Computed values

We ran RPBE on the (010) surface of NaBS2 (P21/c) (8.2 Å film) and found that its electron affinity χ is 2.89 eV.